[LDA] ZrSnS2Se2 (P2/m, no. 10), Cl on the Se site, under +3% of biaxial strain in the (100) plane (on the ordered crystal's own axes), 12.5% Cl: electronic density of states near the Fermi level (within about 0.4 eV) = 0.233 states/eV per atom
[TPSS] TaNbMoCo9 (R3m, no. 160): electronic density of states near the Fermi level (within about 0.4 eV) = 0.908 states/eV per atom
[PBE] NbMoS2Se2 (P-6m2, no. 187) (remark: doubtful): electronic density of states near the Fermi level (within about 0.4 eV) = 0.429 states/eV per atom
[PBEsol] ordered Sn0.5Si1.5GeC (P3m1, no. 156), neutral Ge vacancy (site 1 of 2), 32-atom cell (remark: doubtful): electronic density of states near the Fermi level (within about 0.4 eV) = 0.179 states/eV per atom
[PBEsol] ordered Hf0.125Zr0.875N (C2/m, no. 12): electronic density of states near the Fermi level (within about 0.4 eV) = 0.316 states/eV per atom
[PBEsol] HfZrTi4N6 (C2/m, no. 12): electronic density of states near the Fermi level (within about 0.4 eV) = 0.367 states/eV per atom
[r2SCAN+rVV10] ordered MoVSe0.5Te3.5 (P3m1, no. 156), neutral Te vacancy (site 6 of 7), 36-atom cell: electronic density of states near the Fermi level (within about 0.4 eV) = 0.248 states/eV per atom, spin polarisation near the Fermi level = 37.83 %, net spin magnetisation per cell = 8.039 μB, largest local magnetic moment (spin contribution) = 1.861 μB
[PW91] Sn4C3Ge (R3m, no. 160), neutral C self-interstitial, 32-atom cell: electronic density of states near the Fermi level (within about 0.4 eV) = 0.160 states/eV per atom
[LDA (VWN)] Li4AgCuBi2 (R3m), Sn substituting for Bi (next to 3 Ag, 1 Cu and 10 Li), 25% Sn: electronic density of states near the Fermi level (within about 0.4 eV) = 0.128 states/eV per atom
[PBEsol] epsilon-Cu3Sn (Pmmn, no. 59), Bi on the Sn site, 12.5% Bi: electronic density of states near the Fermi level (within about 0.4 eV) = 0.255 states/eV per atom
[PBEsol] Na2BaNBr (P4/mmm), Cd substituting for Na, 12.5% Cd: electronic density of states near the Fermi level (within about 0.4 eV) = 0.173 states/eV per atom
[PBE] Al2NP (R-3m, no. 166), Se on the P site, 1 in 7: electronic density of states near the Fermi level (within about 0.4 eV) = 0.205 states/eV per atom
[PBEsol] Be2Cu (Fd-3m), Pd substituting for Cu, 25% Pd: electronic density of states near the Fermi level (within about 0.4 eV) = 0.184 states/eV per atom
[PBE] CuAl2-type CrSb2 (I4/mcm), neutral Sb-on-Cr antisite, 24-atom cell: electronic density of states near the Fermi level (within about 0.4 eV) = 0.673 states/eV per atom, spin polarisation near the Fermi level = 19.17 %, net spin magnetisation per cell = 14.21 μB, largest local magnetic moment (spin contribution) = 2.536 μB
[LDA] Ta2NbGe6 (C222), V substituting for Ta, 1 in 8: electronic density of states near the Fermi level (within about 0.4 eV) = 0.369 states/eV per atom
[LDA] L12 NbZn3: electronic density of states near the Fermi level (within about 0.4 eV) = 0.352 states/eV per atom
[MS2] MoSeTe (Pm, no. 6): electronic density of states near the Fermi level (within about 0.4 eV) = 0.318 states/eV per atom
[PBE] Si5C (P3m1), P substituting for C, 1 in 4: electronic density of states near the Fermi level (within about 0.4 eV) = 0.111 states/eV per atom
[PBEsol] Li2MgPb (Fm-3m, no. 225), neutral Pb vacancy, 32-atom cell (remark: doubtful): electronic density of states near the Fermi level (within about 0.4 eV) = 0.258 states/eV per atom
[PBE] PdNi3Ge2Si2 (Pm, no. 6), Bi on the Ge site (next to 2 Ge, 4 Ni and 2 Pd), 25% Bi: electronic density of states near the Fermi level (within about 0.4 eV) = 0.371 states/eV per atom
[GFN1-xTB (tight binding)] NbWS2Se2 (P3m1, no. 156), Sb on the Se site (next to 3 Nb), 25% Sb: electronic density of states near the Fermi level (within about 0.4 eV) = 0.613 states/eV per atom
[optB86b-vdW] ordered Si0.5Ge0.25Sn0.25 (P3m1, no. 156), As on the Ge site (next to 1 Si and 3 Sn), 1 in 8: electronic density of states near the Fermi level (within about 0.4 eV) = 0.142 states/eV per atom
[PBEsol] TiNbCN (R3m, no. 160), neutral Nb vacancy, 28-atom cell: electronic density of states near the Fermi level (within about 0.4 eV) = 0.287 states/eV per atom
[r2SCAN+D3(BJ)] Au2Na (Fd-3m): electronic density of states near the Fermi level (within about 0.4 eV) = 0.252 states/eV per atom